formula; case; theory; remark; ¹⁷O NMR quadrupolar coupling parameter C_Q [MHz]; η (EFG)
low-density amorphous InGaZnO4 (5.24 g/cm³); "O atom (neighbours Ga at 1.80 Å (which has 3 O), Zn at 1.90 Å (4 O), In at 2.12 Å (5 O); 2.81 Å from the defect) at an O vacancy holding one H (charge +1; as H on metal; the missing O was bonded to 2 Ga and 1 Zn; nearest metals Ga at 1.8 Å, Ga at 1.9 Å, Zn at 2.6 Å, Zn at 3.0 Å and Zn at 3.2 Å)"; LAK on r²SCAN geometries; "such values missed their lab check; a learned potential made the glass"; -4.12; 0.62